Calculated properties

compound; space group; method; remark; result
SrLaGa2; P2_1/m; DFT (r2SCAN); metallic, and in good metals electrons carry most of the heat; "ratio of bulk to shear moduli (K/G) 1.61; vl 3.75 km/s; transverse wave speed cT 2.19 km/s; average sound velocity 2.43 km/s; ΘD 233 K; minimum lattice contribution to the thermal conductivity 0.47 W/m-K"
Rb2TlPuO6; I4/mmm; r2SCAN shifted to the HSE06 gap; -; "refractive index in the long-wavelength limit 2.12; ε∞ 4.52; index of refraction at 589 nm 2.23; long-wavelength refractive-index anisotropy 0.032; birefringence Δn at 589 nm 0.067; Abbe number 13"